| Crystal | Symmetry | Case | Method | Remark | Result |
|---|---|---|---|---|---|
| Ru atom inserted into amorphous In2O3 | - | in the 0 charge state, mean over the most stable site of each cell | DFT (r2SCAN) | not checked against measurements; a learned potential made the glass; charge or spin leaves the guest in some cells | solution energy (against bulk Ru) 0.82 eV; solution energy (against a free Ru atom) -5.46 eV |
| porous OSG low-k dielectric (SiCOH) with Si:CH3 = 3:2 (represented by Si27C18O45H54) | - | one Xe atom, deepest energy well in a single cell, centered 2.48 Å from the closest atom of the undisturbed matrix, with a closest contact of 3.18 Å between Xe and H | r²SCAN on r²SCAN+rVV10 geometries | not checked against measurements; the glass is a bond-switching model | solution energy (from the free gas, negative if bound) -0.04 eV |
| molybdenum silicide (MoSi2) | I4/mmm, #139 | Ag substituting for Si (Ag_Si) | optB86b-vdW on r²SCAN geometries | not checked against measurements; may not be converged with the cell's size | solution energy (against bulk Ag and bulk Si) 2.68 eV |
| glassy ZrO2 | - | one Ar atom, deepest energy well in a single cell, centered 2.24 Å from the closest atom of the undisturbed matrix, with a closest contact of 2.59 Å between Ar and O | rev-vdW-DF2 on r²SCAN+rVV10 geometries | not checked against measurements; a learned potential made the glass | solution energy (from the free gas, negative if bound) 1.28 eV |
| Cu-Al compound CuAl2 | I4/mcm, #140 | Br trapped at a vacancy of Al, Br coordinated by 6 Al and 4 Cu, vacancy formation energy included, Br from HBr releasing H2, removed Al referenced to elemental Al | PBEsol on rescaled r²SCAN geometries | not checked against measurements | solution energy (without zero-point energy) 2.22 eV; solution energy (with zero-point energy from r2SCAN) 2.21 eV |
| glassy Al2O3 | - | one H2O molecule, deepest energy well in a single cell, centered 2.1 Å from the closest atom of the undisturbed matrix, with a closest contact of 1.37 Å between H and O | PBE0-D3(BJ) on r²SCAN+rVV10 geometries | not checked against measurements; a learned potential made the glass; for the intact gas, which may also react with the glass | solution energy (from the free gas, negative if bound) -0.67 eV |
| glassy Ta2O5 | - | one Ar atom, deepest energy well in a single cell, centered 3.22 Å from the closest atom of the undisturbed matrix, with a closest contact of 3.23 Å between Ar and O | r²SCAN on r²SCAN+rVV10 geometries | not checked against measurements; a learned potential made the glass | solution energy (from the free gas, negative if bound) -0.07 eV |
| NiSi | Pnma | Au on Si's site, rich limits set by the pure elements or spontaneous vacancies, ignoring other compounds | RPBE on r²SCAN geometries | not checked against measurements | solution energy (Ni-rich, Au from bulk Au) 0.50 eV; solution energy (Si-rich, Au from bulk Au) 1.42 eV |
| added Ga atom in a-SiCN:H (H content 21 at.%) | - | total charge +2, EF halfway between the band edges, sample mean over cells with the metal at each cell's lowest-energy site | HSE06 on r²SCAN geometries | not checked against measurements; the glass is a bond-switching model; the guest binds to a flaw of the glass in some cells; the glass settled further in some cells | solution energy (against a free Ga atom) -1.23 eV |
| Sb dissolved interstitially in low-k organosilicate glass (SiCOH) with two CH3 groups for every three Si | - | total charge +1, EF halfway between the band edges, sample mean over cells with the metal at each cell's lowest-energy site | PBEsol on r²SCAN geometries | not checked against measurements; the glass is a bond-switching model | solution energy (against bulk Sb) 2.75 eV; solution energy (against a free Sb atom) -0.35 eV |
| amorphous BN with sp² bonding | - | one H2 molecule, deepest energy well in a single cell, centered 2.85 Å from the closest atom of the undisturbed matrix, with a closest contact of 2.69 Å between H and B | r²SCAN+rVV10 | not checked against measurements; the glass is a bond-switching model; for the intact gas, which may also react with the glass | solution energy (from the free gas, negative if bound) -0.16 eV; zero-point correction to the solution energy 0.08 eV |
| In atom inserted into amorphous Al3O3N | - | total charge +3, EF halfway between the band edges, sample mean over cells with the metal at each cell's lowest-energy site | DFT (r2SCAN) | not checked against measurements; a learned potential made the glass | solution energy (against bulk In) 2.27 eV; solution energy (against a free In atom) -0.12 eV |
| titanium boride (TiB2) | P6/mmm, #191 | Si substituting for Ti (Si_Ti), chemical-potential range limited by precipitation of the pure elements or by vacancies forming spontaneously, without other compounds as competing phases | PBEsol on r²SCAN geometries | not checked against measurements; may not be converged with the cell's size | solution energy (Ti-rich, Si from bulk Si) 5.86 eV; solution energy (B-rich, Si from bulk Si) 2.47 eV |
| K atom inserted into amorphous Al2SiO5 | - | total charge +1, EF halfway between the band edges, sample mean over cells with the metal at each cell's lowest-energy site | HSE06 on r²SCAN geometries | not checked against measurements; a learned potential made the glass | solution energy (against a free K atom) -3.22 eV |
| B atom inserted into amorphous Ta36Si14N50 | - | initially placed in the largest voids and relaxed, averaged over sites | RPBE on r²SCAN geometries | not checked against measurements; a learned potential made the glass; the glass settled further at some sites | solution energy (against bulk B) 0.04 eV |
| amorphous SiC:H dielectric whose H atomic fraction is 42% (represented by Si40C44H60) | - | one Kr atom, deepest energy well in a single cell, centered 2.23 Å from the closest atom of the undisturbed matrix, with a closest contact of 2.48 Å between Kr and H | r²SCAN on r²SCAN+rVV10 geometries | not checked against measurements; the glass is a bond-switching model | solution energy (from the free gas, negative if bound) 0.54 eV |
| Ni-Al compound NiAl | Pm-3m, #221 | Br trapped at a vacancy of Al, Br coordination: 8 Ni + 6 Al, incl. E_f of the Al vacancy, μ_Br from Br2(g), μ_Al from elemental Al | r²SCAN+rVV10 on rescaled r²SCAN geometries | not checked against measurements | solution energy (without zero-point energy) 4.38 eV; solution energy (with zero-point energy from r2SCAN) 4.39 eV |
| Ti5Si3 | P63/mcm | Sn on Ti's site, the lowest of the inequivalent sites, rich limits set by the pure elements or spontaneous vacancies, ignoring other compounds | optB86b-vdW on r²SCAN geometries | not checked against measurements | solution energy (Ti-rich, Sn from bulk Sn) 2.05 eV; solution energy (Si-rich, Sn from bulk Sn) 0.81 eV |
| Ti | P63/mmc, #194 | B trapped at a vacancy, B coordinated by 12 Ti, vacancy formation energy included, relative to α-rhombohedral boron | RPBE on rescaled r²SCAN geometries | not checked against measurements | solution energy (without zero-point energy) 0.92 eV |
| added Ru atom in a-SiCN:H (H content 39 at.%) | - | in the 0 charge state, mean over the most stable site of each cell | DFT (r2SCAN) | not checked against measurements; the glass is a bond-switching model; the glass settled further in some cells | solution energy (against bulk Ru) 2.16 eV; solution energy (against a free Ru atom) -4.12 eV |
| V | Im-3m | interstitial C, most stable site, C next to 6 V, C taken from CH4 with release of H2 | r²SCAN+rVV10 on rescaled r²SCAN geometries | the same calculation in r2SCAN missed its lab check on heats of solution; run without spin, though r2SCAN would give the crystal moments | solution energy (without zero-point energy) -0.02 eV; solution energy (with zero-point energy from r2SCAN) -0.57 eV |
| Ir | Fm-3m, #225 | S trapped at a vacancy, S coordination: 8 Ir, incl. E_f(vacancy), S source: H2S, H2 released | PBEsol on rescaled r²SCAN geometries | not checked against measurements | solution energy (without zero-point energy) 2.39 eV; solution energy (with zero-point energy from r2SCAN) 2.30 eV |
| added Tl atom in a-SiCN:H (H content 39 at.%) | - | total charge +1, EF halfway between the band edges, sample mean over cells with the metal at each cell's lowest-energy site | r²SCAN+rVV10 on r²SCAN geometries | not checked against measurements; the glass is a bond-switching model; the glass settled further in some cells | solution energy (against bulk Tl) 0.98 eV; solution energy (against a free Tl atom) -1.37 eV |
| normal-density SiO2 continuous random network generated by bond switching | - | one NH3 molecule, deepest energy well in a single cell, centered 2.11 Å from the closest atom of the undisturbed matrix, with a closest contact of 1.90 Å between N and Si | r²SCAN on r²SCAN+rVV10 geometries | not checked against measurements; the glass is a bond-switching model | solution energy (from the free gas, negative if bound) -0.70 eV |
| Cu | Fm-3m, #225 | C trapped at a vacancy, C coordination: 5 Cu, incl. E_f(vacancy), C source: CH4, H2 released | PBEsol on rescaled r²SCAN geometries | not checked against measurements | solution energy (without zero-point energy) 5.00 eV; solution energy (with zero-point energy from r2SCAN) 4.44 eV |
| Ti-Al compound TiAl | P4/mmm, #123 | C trapped at a vacancy of Al, C adjacent to 4 Ti and 1 Al, E_f(vacancy) included, reference states: C(diamond) for the solute, pure Al for the removed atom | RPBE on rescaled r²SCAN geometries | not checked against measurements; run without spin, though r2SCAN would give the crystal moments | solution energy (without zero-point energy) 1.85 eV |
| Ti$_2$CN | I4$_1$/amd, No. 141 | Ag incorporated on the N sublattice, alloy with an ordered atomic arrangement | PBEsol on r²SCAN geometries | not checked against measurements | solution energy (against bulk Ag and N2) 7.78 eV |
| Mo2C | Pbcn | Ni on Mo's site | RPBE on r²SCAN geometries | not checked against measurements | solution energy (against bulk Ni and bulk Mo) 1.09 eV |
| Ag | Fm-3m, #225 | F trapped at a vacancy, F neighboring 12 Ag, incl. vacancy formation, μ_F from F2(g) | PBEsol on rescaled r²SCAN geometries | not checked against measurements; it has a very soft mode at the vacancy, so its vibrations are rough | solution energy (with zero-point energy from r2SCAN) -1.30 eV |
| Cu atom inserted into amorphous In2O3 | - | total charge +2, EF halfway between the band edges, sample mean over cells with the metal at each cell's lowest-energy site | HSE06 on r²SCAN geometries | not checked against measurements; a learned potential made the glass | solution energy (against a free Cu atom) -4.89 eV |
| Ru-Al compound RuAl | Pm-3m, #221 | Sn substituting for Ru (Sn_Ru), chemical-potential range limited by precipitation of the pure elements or by vacancies forming spontaneously, without other compounds as competing phases | RPBE on r²SCAN geometries | not checked against measurements; may not be converged with the cell's size | solution energy (Ru-rich, Sn from bulk Sn) 1.24 eV; solution energy (Al-rich, Sn from bulk Sn) -0.02 eV |
| molybdenum nitride (Mo2N) | I41/amd, #141 | Mn substituting for N (Mn_N) | optB86b-vdW on r²SCAN geometries | not checked against measurements; the host's order may not be its lowest; the perfect host can distort, which makes this less sure | solution energy (against bulk Mn and N2) 4.48 eV |